DFT results

At the DD-PBE0 on HSE06 geometries level, Lu on Hf's site next to W on Hf's site in monoclinic HfO2 (P21/c) (charge -1, spin 1, about C1 symmetry, nucleus: Hf with 7 O at 2.04 to 2.24 Å, 3.4 Å from the atom with the most spin) (remark: hardly checked against measurements for such a metal; the isotropic part lacks core polarization) shows an A_iso(¹⁷⁷Hf) of 5.39 MHz and a dipolar ¹⁷⁷Hf hyperfine coupling constant T (A∥ = a_iso + 2T) of 0.19 MHz.